Simulation summary

## tetragonal Hf$_{0.25}$Zr$_{0.75}$O$_{2}$ (P42/nmc) whose O sites are 1.56% vacant, uncompensated, relaxed lattice parameters and positions (zero stress), one Zr$_{24}$Hf$_{8}$O$_{63}$ SQS, no configurational averaging
DFT-PBEsol results
remark: not checked against measurements
mean optical permittivity: 5.71